- PdSi in Cmcm: PET-MAD-S 1.6 (machine-learned potential) formation energy -0.34 eV per atom [experimental value: PdSi (Pnma): formation enthalpy = -57.8 kJ/mol]
- Ba2 Br1 Sb1 in No. 123: MACE-MPA-0 (machine-learned potential) formation energy -1.54 eV per atom
- Al5 Rh3 in No. 42: PET-OMAD-S (machine-learned potential) formation energy -0.72 eV per atom
- Rh3Cd in P63/mmc: r²SCAN formation energy 0.05 eV per atom
- GaAlNAs in Pmn21: HSE formation energy -0.37 eV per atom
- Au2 Ga2 Se3 Te1 in No. 5: rev-vdW-DF2 formation energy -0.26 eV per atom
- ScRuCo2C in P4/mmm: GGA-PBEsol formation energy -0.35 eV per atom
- MgMoRu2 in P4/mmm: r²SCAN formation energy -0.07 eV per atom